Crystal, Space group, Case, Theory, Ionization energy [eV]
NiV₂O₆ (nickel(II) metavanadate), Amm2, "(010) surface, 10.7-Å-thick slab", HSEsol, 8.7
AlGaN₂ (010), Pna2₁, 12.6-Å-thick slab, TASK, 5.9